Computed values

When caesium hexafluoroiridate(IV) (Cs$_2$IrF$_6$) in No. 164 is calculated with SevenNet-l3i5 (machine-learned potential), the Hill-averaged shear modulus G$_H$ is 4.53 GPa, the Hill-averaged Young's modulus is 12.47 GPa, the elastic constant C$_{11}$ is 33.18 GPa, the elastic constant C$_{12}$ is 15.15 GPa, the elastic constant C$_{13}$ is 10.36 GPa and the elastic constant C$_{33}$ is 19.58 GPa.
We ran PET-OMat-S (machine-learned potential) on PbHg$_3$Te$_4$ in No. 38 and found that its Hill-averaged shear modulus G$_H$ is 6.05 GPa, its Hill-averaged Young's modulus is 16.96 GPa, its Hill-averaged Poisson ratio is 0.401, its polycrystalline longitudinal elastic wave velocity v$_l$ is 2.315 km/s, its S-wave velocity of the polycrystalline material is 0.939 km/s and its θ$_D$ from the mean sound velocity is 92.64 K.
When Co$_2$NbGe$_2$ in No. 127 is calculated with PBEsol, the Hill-averaged shear modulus G$_H$ is 85.81 GPa, the Hill-averaged Young's modulus is 226.0 GPa, the elastic constant C$_{11}$ is 356.4 GPa, the elastic constant C$_{12}$ is 172.4 GPa, the elastic constant C$_{13}$ is 99.34 GPa and the elastic constant C$_{33}$ is 397.1 GPa.
We ran PET-OMat-S (machine-learned potential) on LaIr2Ga2 in P4/nmm and found that its Hill-averaged shear modulus G$_H$ is 31.35 GPa, its Hill-averaged Young's modulus is 87.07 GPa, its elastic constant C$_{11}$ is 180.3 GPa, its elastic constant C$_{12}$ is 96.65 GPa, its elastic constant C$_{13}$ is 106.8 GPa and its elastic constant C$_{33}$ is 192.3 GPa.